Simulation summary

[r2SCAN] MgCdPtO4 (P4122): net magnetic moment = 0.00 μB/atom